Computed values

Within r2SCAN with HSE06 band edges, Ti_i in hafnon (HfSiO4) (remark: a lower state may be missing; an unsure finite-size correction; such peaks were too low in GaN) is found to have a PL peak position for radiative electron capture by the +3 charge state of 2.92 eV.
Within r2SCAN+rVV10 with HSE06 band edges, interstitial Fe in GaAlSb2 (space group P-4m2) (an ordered alloy) (remark: a lower state may be missing; such peaks were too low in GaN) is found to have an emission peak energy for radiative hole capture in charge state 0 of 0.64 eV.